Computed values

Q: What does r²SCAN+rVV10 give for monoclinic CrH5N2 (space group C2/c)?
A: The net spin moment is 0.00 μB per atom.

Task: estimate the DFT (PBE) result for hexagonal rhenium diboride(10-10) surface.
Answer: surface energy 3.19 J m⁻²